At the r2SCAN meta-GGA level, Cu2As2O7 [C2/c] shows a minimum As–O interatomic distance of 1.65 Å and a minimum Cu–O interatomic distance of 1.91 Å.
At the r2SCAN meta-GGA level, hexagonal Mo₉Se₁₁ (molybdenum selenide) [P6₃/m, No. 176] shows a minimum Mo–Se interatomic distance of 2.52 Å.
At the r2SCAN meta-GGA level, ScNiP [Pnma] shows a minimum Ni–P interatomic distance of 2.32 Å and a minimum Sc–P interatomic distance of 2.64 Å.
According to r²SCAN+rVV10, tetragonal CuGaGeTe₄ [I4̄, No. 82] has a minimum Cu–Te interatomic distance of 2.58 Å, a minimum Ge–Te interatomic distance of 2.62 Å and a minimum Ga–Te interatomic distance of 2.64 Å.
According to r2SCAN meta-GGA, rhombohedral Ca₂ZnTeO₆ [R3̄, No. 148] has a minimum Te–O interatomic distance of 1.92 Å, a minimum Zn–O interatomic distance of 2.08 Å and a minimum Ca–O interatomic distance of 2.32 Å.
According to r2SCAN meta-GGA, triclinic BiInTa₂O₈ (bismuth indium tantalum oxide) [P1̄, No. 2] has a minimum Ta–O interatomic distance of 1.89 Å, a minimum In–O interatomic distance of 2.10 Å and a minimum Bi–O interatomic distance of 2.21 Å.
According to r2SCAN meta-GGA, orthorhombic V₃CP [Cmcm, No. 63] has a minimum V–C interatomic distance of 1.97 Å and a minimum V–P interatomic distance of 2.34 Å.
At the r2SCAN meta-GGA level, Sr3ZnPdO6 [R-3c] shows a minimum Pd–O interatomic distance of 2.01 Å, a minimum Zn–O interatomic distance of 2.19 Å and a minimum Sr–O interatomic distance of 2.48 Å.